Computed values

Q: What does PBE give for a sheet of NbSnSSe3 (on the lattice of VSnSSe3)?
A: The work function is 5.2 eV.